crystal & symmetry & expt. & method & result \\
\hline
chalcopyrite CdSnP2 & I-42d & - & strained cells' levels (r2SCAN, without spin-orbit coupling) & deformation potential E$_{def}$ of the valence band 1.5 eV \\
Al4Ga4Cu4Ce & I4/mmm & - & r2SCAN meta-GGA & formation energy per atom -0.30 eV/atom \\
orthorhombic GdNiSi$_3$ & Cmmm, no. 65 & - & r2SCAN+rVV10 & cell volume per atom 16.3 Å³/atom \\
monoclinic Ba$_2$MnO$_3$ (100) surface & C2/c, no. 15 & - & r2SCAN+U & surface energy σ 0.74 J m-2 \\
SbTeI & C2/m & SbTeI (phase not stated): optical gap = 1.28 eV (in the basal plane, E perpendicular to c) & G0W0 with spin-orbit coupling & calculated energy gap 1.29 eV \\
Li2BeSiS4 & Pc & - & r2SCAN meta-GGA & calculated direct gap E$_g$^dir 4.16 eV \\
monoclinic Ag$_2$GaCrO$_4$ & P2/m, no. 10 & - & r2SCAN+U & r2SCAN+U BTE phonon MFP at 50% thermal conductivity accumulation at 300 K 68.5 nm; four-phonon contribution to the total scattering rate of heat-carrying phonons at 300 K (BTE, r2SCAN+U) 16.0 % \\
bismite (bismuth sesquioxide) & - & - & the Bethe-Salpeter equation (on r2SCAN's bands, from G0W0's gap) & calculated first bright exciton energy (based on the G0W0 gap) 3.48 eV \\